DFT results

* amorphous InGaZnO4 (cooled at 3 K/ps), O atom (bonded to 1 Ga and 2 Zn; 3.01 Å from the defect) at interstitial H (charge -1; as a hydroxyl; nearest metals Zn at 2.5 Å, Ga at 2.7 Å, Ga at 2.8 Å, Zn at 2.8 Å and In at 2.9 Å): HSE06 on r2SCAN geometries (remark: such values missed their lab check; a learned potential made the glass; metals trap two of the electrons, and in HSE06 such forms are almost never as stable as charge +1) C_Q(¹⁷O) 5.56 MHz